Computed values

hydrogenated amorphous silicon, with 10% H (modelled as H12Si108), reaction Si-Si + NH3 → Si-NH2 + H-Si of one molecule with one Si-Si bond, at one 2.48 Å bond picked for a low transition state, with the attacked Si bonded to 1 H and 3 Si, and the leaving Si to 4 Si at angles of 101°, 118° and 126° to the bond by transition-state theory on r2SCAN+rVV10 (remark: not checked against measurements; a learned potential made the glass; other bonds change too; some cells of the glass have a lower form; may be several orders of magnitude too high; the highest of 2 saddles; rough, as the saddle's unstable mode wasn't resolved; no tunnelling or back reaction) -> log10(r/s⁻¹) for the per-bond rate r at 25 °C and an equilibrium gas pressure of 1 bar -12.2
hydrogenated amorphous silicon nitride (SiN:H) with 20% H (modelled as Si44N62H26), reaction Si-H + H2S → Si-SH + H2 of one molecule with one Si-H bond, at one 1.48 Å bond picked as typical, with the attacked Si bonded to 2 H and 2 N, and the leaving H to 1 Si by transition-state theory on r2SCAN+rVV10 (remark: not checked against measurements; the glass is a bond-switching model; other bonds change too; may be several orders of magnitude too high; no tunnelling or back reaction) -> log10(r/s⁻¹) for the per-bond rate r at 25 °C and an equilibrium gas pressure of 1 bar -30.9